- SiGe (Amm2), -1.2% biaxial strain in the (100) plane: DFT-PBE V/N 22 A^3/atom
- 6H-silicon carbide (#186): DFT-PBE computed bandgap energy 2.0 eV; vs experiment: band gap = 2.86 eV (6H, 298 K, indirect)
- HfZrO4 (P4/nbm): DFT-PBE formation energy -3.5 eV/atom
- FeCoPt (#107), keeping the FeCoNi lattice: DFT-PBEsol N(E) within ~0.2 eV of EF 1.491 states/eV per atom, average band velocity magnitude at EF 2.889 10⁵ m/s, spin polarisation near the Fermi level 34.89 %, highest spin magnetic moment among all atomic sites 1.660 μB, free-carrier plasma energy averaged over all directions 6.736 eV, ħω_p,ab 7.147 eV
- TaMoCN (#160): DFT-PBEsol V/N 11 A^3/atom
- BiCuSeO (#129): DFT (LDA) (remark: without LO-TO splitting) top zone-centre optical mode 443 1/cm
- MnWC₂ (#38): PET-OMat-S (machine-learned potential) (remark: without LO-TO splitting) top zone-centre optical mode 897 1/cm
- Cd₃Se₂Te (#36), uniaxially strained by -1.2% along [100]: DFT-PBEsol V/N 30 A^3/atom